Simulation summary

In2O3 [Pnma] by optB88-vdW (remark: doubtful: it includes the strain energy of another functional's geometry) → E_form -1.60 eV per atom [experimental value: In2O3 (Ia-3): formation enthalpy -923 kJ/mol, or -1.913 eV/atom]
intermetallic CoNi7Al8 [Pmmm, no. 47] by MACE-MPA-0 (machine-learned potential) → lowest ω_opt(Γ) (< 0 if imaginary) 110.5 1/cm